DFT results

compound, symmetry, method, result
Ag3Y3Sb4, No. 220, r2SCAN+rVV10, E_f -0.7 eV/atom
CdAg2SiTe2Se2, No. 5, r2SCAN+rVV10, E_f -0.3 eV/atom
Ti3Ru3AsP2, Pnma, r2SCAN+rVV10, volumetric mass density 7.68 g cm⁻³; energy above the convex hull of competing phases 13 meV/atom; cohesive energy per atom 6.01 eV/atom; electronic density of states at the Fermi level N(E_F) 0.72 per eV per atom
Er2Ni2Si3, Cmcm, r2SCAN with the coupling to phonons, linear specific heat coefficient at the r2SCAN level 10.83 mJ/(mol K²)